{"compound": "HfF4(100)", "system": "reaction Hf(NH2)2* + F* + NH3(g) → Hf(NH2)3* + HF(g) at a top Hf atom (originally bonded to 6 F), 1.52 nm² cell", "method": "r2SCAN+rVV10", "remark": "not checked against measurements", "reaction energy ΔE for taking up the ligand [eV]": 0.92}